When CsCl (Pm-3m) is measured, the ionisation energy is 7.71 eV (photoelectric threshold). When a (110) slab of cesium chloride (CsCl) (space group Pm-3m, No. 221) (16.8 Å slab) is calculated with PBE, the ionization energy is 5.4 eV.
We ran HSE06@PBE on the InGaS2 (100) surface (space group Pmn2_1, No. 31) (3.8 Å slab) and found that its ionization energy is 6.1 eV.